Simulation summary

K5Na2Se in P-3m1 was studied in r²SCAN, where its net magnetic moment equals 0.00 μB per atom.

Within r²SCAN, CsAgTa2O6 in R3m is found to have a net magnetic moment of 0.00 μB per atom.

Cs2PbGeCl6 in Pc was studied in r²SCAN, where its net magnetic moment equals 0.00 μB per atom.

ZrNb3 in P4/nmm was studied in PBEsol, where its net magnetic moment equals 0.00 μB per atom.